According to DFT (PBE), the (100) surface of In2Ga3P5 (space group Imm2) (4.0 Å film) has a mean distance to the closest neighbouring atom of 2.358 Å, a separation of the film's two opposite outermost atomic planes of 2.534 Å and a shortest interatomic distance of 2.310 Å. At the DFT (PBEsol) level, the (010) surface of MgCdZn2O4 (space group Amm2) (7.8 Å film) shows a mean distance to the closest neighbouring atom of 1.908 Å, a separation of the film's two opposite outermost atomic planes of 6.932 Å and a shortest interatomic distance of 1.866 Å. At the DFT (PBEsol) level, a (11-20) slab of TiTaSi2 (space group #187) (d_slab = 7.3 Å) shows a mean distance to the closest neighbouring atom of 2.584 Å, a separation of the film's two opposite outermost atomic planes of 5.626 Å and a shortest interatomic distance of 2.547 Å. According to DFT (PBE), a (010) slab of Ca2PtZn (space group #38) (d_slab = 4.2 Å) has a mean distance to the closest neighbouring atom of 2.701 Å, a separation of the film's two opposite outermost atomic planes of 3.083 Å and a shortest interatomic distance of 2.538 Å. According to DFT (PBE), a (010) slab of PdNiGe2 (space group #11) (d_slab = 7.1 Å) has a mean distance to the closest neighbouring atom of 2.382 Å, a separation of the film's two opposite outermost atomic planes of 5.321 Å and a shortest interatomic distance of 2.311 Å. At the DFT (PBEsol) level, a (010) slab of CoNiGeSi (space group #26) (d_slab = 11.6 Å) shows a mean distance to the closest neighbouring atom of 2.268 Å, a separation of the film's two opposite outermost atomic planes of 10.33 Å and a shortest interatomic distance of 2.221 Å. According to DFT (PBEsol), a (010) slab of ZrTaN2 (space group #12) (d_slab = 6.1 Å) has a mean distance to the closest neighbouring atom of 2.094 Å, a separation of the film's two opposite outermost atomic planes of 4.691 Å and a shortest interatomic distance of 1.998 Å. At the DFT (PBE) level, a (11-20) slab of CaGaAl2As (space group #156) (d_slab = 8.5 Å) shows a mean distance to the closest neighbouring atom of 2.657 Å, a separation of the film's two opposite outermost atomic planes of 7.208 Å and a shortest interatomic distance of 2.541 Å.